Computed values

DFT-PBEsol run on TiNbGe2 (Cmmm), +3.6% [010]/[001] shear strain finished: density of states within about 0.2 eV of the Fermi level = 0.541 states/eV per atom, energy relative to the unstrained cell = 2.198 meV/atom, shear stress = 1.266 GPa